formula, symmetry, case, method, result
BaSr2OsO6(O2), "P2/m, #10", -, r2SCAN meta-GGA, "r2SCAN-BTE phonon thermal conductivity at 300 K, maximised over all directions 3.48 W m⁻¹ K⁻¹"
γ-magnesium orthogermanate, -, -, r2SCAN meta-GGA, "r2SCAN-BTE phonon thermal conductivity at 300 K, maximised over all directions 34.29 W m⁻¹ K⁻¹; proportion of κ_lat remaining with grain-boundary scattering in 50 nm grains at 300 K (r²SCAN meta-GGA) 38.3 %"
AgZn2InTe4, "I-42m, #121", -, r2SCAN meta-GGA, "r2SCAN-BTE phonon thermal conductivity at 300 K, maximised over all directions 3.85 W m⁻¹ K⁻¹; proportion of κ_lat remaining with grain-boundary scattering in 50 nm grains at 300 K (r²SCAN meta-GGA) 40.9 %"
CaAl2O4, P21, temperature: 300, r2SCAN meta-GGA, "r2SCAN-BTE phonon thermal conductivity at 300 K, maximised over all directions 3.01 W m⁻¹ K⁻¹; Tr(κ_L)/3 of the isotopically pure material at 300 K (BTE, r2SCAN functional) 2.70 W m⁻¹ K⁻¹; 4-phonon to total scattering rate ratio for heat-carrying modes (phonon BTE, r2SCAN, 300 K) 11.0 %; r2SCAN BTE mean free path Λ_50 at 50% thermal conductivity accumulation at 300 K 18.8 nm; lattice contribution to the thermal conductivity along a at 300 K (Boltzmann transport, r2SCAN functional) 2.76 W m⁻¹ K⁻¹; b-axis lattice thermal conductivity at 300 K from the Boltzmann transport equation with r2SCAN 2.47 W m⁻¹ K⁻¹"
Mg2Cd3SeS4, I-4m2, -, r2SCAN meta-GGA, "r2SCAN-BTE phonon thermal conductivity at 300 K, maximised over all directions 8.60 W m⁻¹ K⁻¹"
stannite-type copper zinc germanium sulfide, -, -, r2SCAN meta-GGA, "r2SCAN-BTE phonon thermal conductivity at 300 K, maximised over all directions 9.76 W m⁻¹ K⁻¹"
ullmannite-type IrSbSe, -, -, r2SCAN+rVV10, "r2SCAN-BTE phonon thermal conductivity at 300 K, maximised over all directions 18.06 W m⁻¹ K⁻¹; gain in phonon thermal conductivity at 300 K on removing isotope scattering (r2SCAN with a dispersion correction) 2.2 %"
Ga2GeSe, "I-42d, #122", -, r2SCAN meta-GGA, "r2SCAN-BTE phonon thermal conductivity at 300 K, maximised over all directions 9.92 W m⁻¹ K⁻¹"